| Crystal | System | Method | Remark | Electric quadrupole interaction constant C_Q(⁶⁷Zn) [MHz] | Electric-field-gradient (EFG) asymmetry η |
|---|---|---|---|---|---|
| amorphous InGaZnO4 of low density (5.24 g/cm³) | Zn atom (neighbours O at 1.93, 1.98 and 2.08 Å; H at 1.60 Å; nearest metal Ga at 2.94 Å; 1.6 Å from the defect) at interstitial H (charge -1; as H on metal; nearest metals Zn at 1.6 Å, Zn at 1.7 Å, Ga at 2.7 Å, Zn at 3.1 Å and In at 3.1 Å) | r²SCAN | such values missed their lab check; a learned potential made the glass; usually not the lowest form at this charge | 23.6 | 0.55 |